Simulation summary

CdSnTeO6 [P312] / r²SCAN+rVV10 / formation energy -1.48 eV per atom
HgZn2S3 [R3m] / PET-OMat-S+D3(BJ) (machine-learned potential) / formation energy -0.61 eV per atom
Ba$_{2}$V$_{2}$O$_{7}$ [C2/m, no. 12] / rev-vdW-DF2 / formation energy -2.95 eV per atom
Ir$_{2}$CuAl [P4mm, no. 99] / DFT-PBEsol / formation energy -0.18 eV per atom
ordered Mg$_{0.4}$Zn$_{0.6}$O [Imm2, no. 44] / r²SCAN+D3(BJ)-ATM (remark: doubtful: it includes the strain energy of another functional's geometry) / formation energy -2.13 eV per atom
BaCuF$_{4}$ [P4/mbm, no. 127] / DFT (r2SCAN) / formation energy -3.00 eV per atom
SrSnS$_{2}$ [Cm, no. 8] / DFT (LDA) / formation energy -1.43 eV per atom
TaTi$_{3}$V$_{2}$Cu$_{2}$ [Pmm2, no. 25] / DFT (r2SCAN) / formation energy 0.01 eV per atom
CdRuPdIn [F$\bar{4}$3m, no. 216] / PET-OMat-S (machine-learned potential) / formation energy -0.09 eV per atom
PbGeSi6 [Cm] / SG4 / formation energy 0.18 eV per atom
ordered Cd$_{0.2}$Hg$_{0.8}$Se$_{0.6}$Te$_{0.4}$ [Cm, no. 8] / SG4 / formation energy -0.20 eV per atom
Sr$_{3}$Se$_{2}$Te [P$\bar{3}$m1, no. 164] / SOGGA / formation energy -1.89 eV per atom
WAl5 [R-3c] / DFT-PBEsol / formation energy -0.15 eV per atom
Ca$_{2}$MgPAs [Cmc2$_{1}$, no. 36] / PET-OMat-S (machine-learned potential) / formation energy -1.07 eV per atom
AgAuIn2Se4 [I-4] / DFT-PBEsol / formation energy -0.31 eV per atom
Al$_{7}$P$_{2}$As$_{4}$Sb [R3m, no. 160] / AM05 (remark: doubtful: it includes the strain energy of another functional's geometry) / formation energy -0.36 eV per atom
ordered Sc$_{0.5}$Al$_{0.25}$Ga$_{0.25}$N [R3m, no. 160] / DFT-PBEsol / formation energy -1.36 eV per atom
In$_{2}$Al$_{2}$N$_{3}$Sb [Cm, no. 8] / LAK (remark: doubtful: it includes the strain energy of another functional's geometry) / formation energy -0.27 eV per atom
TaMo$_{2}$Si$_{6}$ [C222, no. 21] / DFT (r2SCAN) / formation energy -0.43 eV per atom
FrTlIBr [P2/m, no. 10] / DFT-PBEsol / formation energy -1.23 eV per atom
In$_{6}$AsPS$_{4}$ [C2/m, no. 12] / DFT (LDA) (remark: doubtful: it includes the strain energy of another functional's geometry) / formation energy -0.41 eV per atom
GaAlB2N4 [R3m] / LAK (remark: doubtful: it includes the strain energy of another functional's geometry) / formation energy -0.81 eV per atom
ordered Hf$_{0.5}$Zr$_{0.5}$As$_{0.5}$P$_{0.5}$ [P6$_{3}$mc, no. 186] / DFT (r2SCAN) / formation energy -1.44 eV per atom
Sr$_{3}$Be$_{3}$SbAs$_{2}$H$_{3}$ [R3, no. 146] / hybrid DFT (HSE06) / formation energy -0.77 eV per atom